{"formula": "stack with a mixed oxide of germanium (75%) and holmium (25%) between amorphous SiO2 and amorphous HfO2", "xc": "DFT (r2SCAN)", "remark": "a learned potential made the glass", "ΔVT [V]": -0.146, "added stack thickness Δt [Å]": 2.62, "(E − E_crystalline oxide) per cation [eV]": 0.263}
{"formula": "stack with a mixed oxide of actinium (50%) and germanium (50%) between amorphous SiO2 and amorphous HfO2", "xc": "DFT (r2SCAN)", "remark": "a learned potential made the glass", "ΔVT [V]": -0.442, "added stack thickness Δt [Å]": 3.01, "(E − E_crystalline oxide) per cation [eV]": -0.364}
{"formula": "amorphous SiO2/HfO2 with an oxide layer of 50% Eu and 50% Sr", "xc": "DFT (r2SCAN)", "remark": "a learned potential made the glass", "ΔVT [V]": -0.838, "added stack thickness Δt [Å]": 2.64, "(E − E_crystalline oxide) per cation [eV]": -0.671}
{"formula": "stack with a mixed oxide of aluminum (75%) and thorium (25%) between amorphous SiO2 and amorphous HfO2", "xc": "DFT (r2SCAN)", "remark": "a learned potential made the glass", "ΔVT [V]": 0.058, "added stack thickness Δt [Å]": 2.25, "(E − E_crystalline oxide) per cation [eV]": 0.447}
{"formula": "stack with a mixed oxide of lithium (50%) and molybdenum (50%) between amorphous SiO2 and amorphous HfO2", "xc": "DFT (r2SCAN)", "remark": "a learned potential made the glass", "ΔVT [V]": -0.752, "added stack thickness Δt [Å]": 2.74, "(E − E_crystalline oxide) per cation [eV]": -0.482}
{"formula": "stack with a mixed oxide of calcium (75%) and uranium (25%) between amorphous SiO2 and amorphous HfO2", "xc": "DFT (r2SCAN)", "remark": "a learned potential made the glass", "ΔVT [V]": -0.743, "added stack thickness Δt [Å]": 2.50, "(E − E_crystalline oxide) per cation [eV]": -0.522}
{"formula": "stack with a mixed oxide of lutetium (50%) and titanium (50%) between amorphous SiO2 and amorphous HfO2", "xc": "DFT (r2SCAN)", "remark": "a learned potential made the glass", "ΔVT [V]": -0.128, "added stack thickness Δt [Å]": 2.43, "(E − E_crystalline oxide) per cation [eV]": 0.122}
{"formula": "amorphous SiO2/HfO2 with an oxide layer of 75% Ti and 25% Ba", "xc": "DFT (r2SCAN)", "remark": "a learned potential made the glass", "ΔVT [V]": -0.493, "added stack thickness Δt [Å]": 2.57, "(E − E_crystalline oxide) per cation [eV]": -0.462}
{"formula": "stack with a mixed oxide of actinium (50%) and zirconium (50%) between amorphous SiO2 and amorphous HfO2", "xc": "DFT (r2SCAN)", "remark": "a learned potential made the glass", "ΔVT [V]": -0.488, "added stack thickness Δt [Å]": 2.98, "(E − E_crystalline oxide) per cation [eV]": -0.223}
{"formula": "amorphous SiO2/HfO2 with an oxide layer of 75% Ho and 25% Ti", "xc": "DFT (r2SCAN)", "remark": "a learned potential made the glass", "ΔVT [V]": -0.199, "added stack thickness Δt [Å]": 2.44, "(E − E_crystalline oxide) per cation [eV]": -0.043}
{"formula": "amorphous SiO2/HfO2 with an oxide layer of 50% B and 50% Ge", "xc": "DFT (r2SCAN)", "remark": "a learned potential made the glass", "ΔVT [V]": -0.137, "added stack thickness Δt [Å]": 2.54, "(E − E_crystalline oxide) per cation [eV]": 0.217}
{"formula": "stack with a mixed oxide of indium (50%) and zirconium (50%) between amorphous SiO2 and amorphous HfO2", "xc": "DFT (r2SCAN)", "remark": "a learned potential made the glass", "ΔVT [V]": -0.121, "added stack thickness Δt [Å]": 2.54, "(E − E_crystalline oxide) per cation [eV]": 0.472}
{"formula": "stack with a mixed oxide of yttrium (75%) and ytterbium (25%) between amorphous SiO2 and amorphous HfO2", "xc": "DFT (r2SCAN)", "remark": "a learned potential made the glass", "ΔVT [V]": -0.327, "added stack thickness Δt [Å]": 2.52, "(E − E_crystalline oxide) per cation [eV]": -0.039}
{"formula": "stack with a mixed oxide of sodium (75%) and barium (25%) between amorphous SiO2 and amorphous HfO2", "xc": "DFT (r2SCAN)", "remark": "a learned potential made the glass", "ΔVT [V]": -1.51, "added stack thickness Δt [Å]": 2.00, "(E − E_crystalline oxide) per cation [eV]": -1.28}
{"formula": "stack with a mixed oxide of actinium (50%) and gallium (50%) between amorphous SiO2 and amorphous HfO2", "xc": "DFT (r2SCAN)", "remark": "a learned potential made the glass", "ΔVT [V]": -0.332, "added stack thickness Δt [Å]": 2.71, "(E − E_crystalline oxide) per cation [eV]": -0.314}
{"formula": "stack with a mixed oxide of thorium (75%) and zirconium (25%) between amorphous SiO2 and amorphous HfO2", "xc": "DFT (r2SCAN)", "remark": "a learned potential made the glass", "ΔVT [V]": -0.287, "added stack thickness Δt [Å]": 3.04, "(E − E_crystalline oxide) per cation [eV]": 0.499}
{"formula": "stack with a mixed oxide of protactinium (75%) and scandium (25%) between amorphous SiO2 and amorphous HfO2", "xc": "DFT (r2SCAN)", "remark": "a learned potential made the glass", "ΔVT [V]": -0.150, "added stack thickness Δt [Å]": 3.03, "(E − E_crystalline oxide) per cation [eV]": 0.198}
{"formula": "stack with a mixed oxide of aluminum (50%) and sodium (50%) between amorphous SiO2 and amorphous HfO2", "xc": "DFT (r2SCAN)", "remark": "a learned potential made the glass", "ΔVT [V]": -0.811, "added stack thickness Δt [Å]": 1.76, "(E − E_crystalline oxide) per cation [eV]": -0.556}
{"formula": "stack with a mixed oxide of boron (50%) and carbon (50%) between amorphous SiO2 and amorphous HfO2", "xc": "DFT (r2SCAN)", "remark": "a learned potential made the glass", "ΔVT [V]": -0.397, "added stack thickness Δt [Å]": 3.07, "(E − E_crystalline oxide) per cation [eV]": 0.017}
{"formula": "stack with a mixed oxide of lutetium (75%) and holmium (25%) between amorphous SiO2 and amorphous HfO2", "xc": "DFT (r2SCAN)", "remark": "a learned potential made the glass", "ΔVT [V]": -0.136, "added stack thickness Δt [Å]": 2.44, "(E − E_crystalline oxide) per cation [eV]": 0.123}
{"formula": "amorphous SiO2/HfO2 with an oxide layer of 50% Ba and 50% Yb", "xc": "DFT (r2SCAN)", "remark": "a learned potential made the glass", "ΔVT [V]": -0.922, "added stack thickness Δt [Å]": 2.78, "(E − E_crystalline oxide) per cation [eV]": -0.804}
{"formula": "stack with a mixed oxide of dysprosium (75%) and magnesium (25%) between amorphous SiO2 and amorphous HfO2", "xc": "DFT (r2SCAN)", "remark": "a learned potential made the glass", "ΔVT [V]": -0.361, "added stack thickness Δt [Å]": 2.31, "(E − E_crystalline oxide) per cation [eV]": 0.000}
{"formula": "amorphous SiO2/HfO2 with an oxide layer of 75% Tb and 25% Te", "xc": "DFT (r2SCAN)", "remark": "a learned potential made the glass", "ΔVT [V]": -0.361, "added stack thickness Δt [Å]": 2.83, "(E − E_crystalline oxide) per cation [eV]": -0.205}
{"formula": "stack with a mixed oxide of lithium (75%) and silver (25%) between amorphous SiO2 and amorphous HfO2", "xc": "DFT (r2SCAN)", "remark": "a learned potential made the glass", "ΔVT [V]": -0.920, "added stack thickness Δt [Å]": 1.20, "(E − E_crystalline oxide) per cation [eV]": -0.483}
{"formula": "amorphous SiO2/HfO2 gate stack with NbO_x dipole layer", "xc": "DFT (r2SCAN)", "remark": "a learned potential made the glass", "ΔVT [V]": -0.194, "added stack thickness Δt [Å]": 3.38, "(E − E_crystalline oxide) per cation [eV]": -0.007}
{"formula": "amorphous SiO2/HfO2 gate stack with DyO_x dipole layer", "xc": "DFT (r2SCAN)", "remark": "a learned potential made the glass", "ΔVT [V]": -0.351, "added stack thickness Δt [Å]": 2.50, "(E − E_crystalline oxide) per cation [eV]": -0.064}
{"formula": "amorphous SiO2/HfO2 with an oxide layer of 75% Sn and 25% Sc", "xc": "DFT (r2SCAN)", "remark": "a learned potential made the glass", "ΔVT [V]": -0.063, "added stack thickness Δt [Å]": 2.64, "(E − E_crystalline oxide) per cation [eV]": 0.592}
{"formula": "stack with a mixed oxide of yttrium (75%) and niobium (25%) between amorphous SiO2 and amorphous HfO2", "xc": "DFT (r2SCAN)", "remark": "a learned potential made the glass", "ΔVT [V]": -0.374, "added stack thickness Δt [Å]": 2.73, "(E − E_crystalline oxide) per cation [eV]": -0.102}
{"formula": "stack with a mixed oxide of dysprosium (50%) and strontium (50%) between amorphous SiO2 and amorphous HfO2", "xc": "DFT (r2SCAN)", "remark": "a learned potential made the glass", "ΔVT [V]": -0.905, "added stack thickness Δt [Å]": 2.52, "(E − E_crystalline oxide) per cation [eV]": -0.606}
{"formula": "stack with a mixed oxide of gallium (50%) and lanthanum (50%) between amorphous SiO2 and amorphous HfO2", "xc": "DFT (r2SCAN)", "remark": "a learned potential made the glass", "ΔVT [V]": -0.372, "added stack thickness Δt [Å]": 2.51, "(E − E_crystalline oxide) per cation [eV]": -0.188}
{"formula": "stack with a mixed oxide of bismuth (50%) and titanium (50%) between amorphous SiO2 and amorphous HfO2", "xc": "DFT (r2SCAN)", "remark": "a learned potential made the glass", "ΔVT [V]": -0.338, "added stack thickness Δt [Å]": 2.81, "(E − E_crystalline oxide) per cation [eV]": -0.184}
{"formula": "stack with a mixed oxide of strontium (75%) and molybdenum (25%) between amorphous SiO2 and amorphous HfO2", "xc": "DFT (r2SCAN)", "remark": "a learned potential made the glass", "ΔVT [V]": -0.851, "added stack thickness Δt [Å]": 2.97, "(E − E_crystalline oxide) per cation [eV]": -1.02}